{"compound": "P42/nmc Al:HfO₂ (12.5% Al on the cation sublattice, 3.12% compensating V_O on the O sublattice, dopants filling adjacent (010) cation planes in sequence, indexed in the polar-phase cell)", "system": "fully relaxed Hf₂₈Al₄O₆₂ supercell", "method": "DFT-LDA", "remark": "the same calculation in r2SCAN+rVV10 missed its lab check; the tetragonal cell is distorted, and is tetragonal only on average", "mean static dielectric constant at fixed strain": 34.9, "lowest principal static dielectric constant at constant strain": 23.4, "intermediate principal static κ at fixed strain": 34.5, "greatest principal value of the static relative permittivity tensor at zero strain change": 46.9}
{"compound": "TiO₂ in the rutile structure", "system": "(110) film clamped to the lattice of RhO2, space group Cmm2, the ideal rutile cell's axes a ≤ b, single domain at 0 K and fixed strain", "method": "GGA-PBEsol", "remark": "the same calculation in r2SCAN+rVV10 missed its lab check; the cell is polar, so this may be a frozen ferroelectric's response; undoped rutile TiO2 comes out much too soft", "isotropic average of the static dielectric tensor": 113, "out-of-plane ε(0)": 172, "a-axis static dielectric constant": 128, "zero-frequency dielectric constant for E ∥ b": 128, "static relative permittivity along the c axis": 85.1}
{"compound": "anatase TiO2 with 1 Gd for Ti and 1 interstitial H in 8 formula units", "system": "lowest arrangement found, stress-free, space group P1, the ideal anatase cell's axes a ≤ b, single domain at 0 K and fixed strain", "method": "DFT-LDA", "remark": "the same calculation in r2SCAN+rVV10 missed its lab check; the cell is polar, so this may be a frozen ferroelectric's response", "isotropic average of the static dielectric tensor": 31.8, "a-axis static dielectric constant": 32.1, "zero-frequency dielectric constant for E ∥ b": 39.9, "static relative permittivity along the c axis": 23.5}
{"compound": "P42/nmc tetragonal HfO₂:(Y,F), Y on 12.5% of cation sites, F on 6.25% of anion sites", "system": "zero pressure, one Hf₂₈Y₄O₆₀F₄ SQS", "method": "GGA-PBEsol", "remark": "the same calculation in r2SCAN+rVV10 missed its lab check; the tetragonal cell is distorted, and is tetragonal only on average; linear only in small fields", "mean static dielectric constant at fixed strain": 34.8, "lowest principal static dielectric constant at constant strain": 21.4, "intermediate principal static κ at fixed strain": 35.2, "greatest principal value of the static relative permittivity tensor at zero strain change": 47.7}